First-principles data

crystal  space group  system  measured  theory  calculated minimum direct band gap [eV]
rhombohedral TlGeI3  R3m  -  -  r²SCAN  1.081
2H-tungsten diselenide  P63/mmc  -  smallest direct gap = 1.71 eV (2H, 77 K, A exciton transition energy, exciton binding not added)  optB88-vdW  1.441
rhombohedral ScYO3  R-3c  keeping the ScLuO3 lattice  -  HSE06+D3(BJ)  5.179
MoW2S3Se3  -  two-dimensional crystal  -  GFN1-xTB (tight binding)  1.675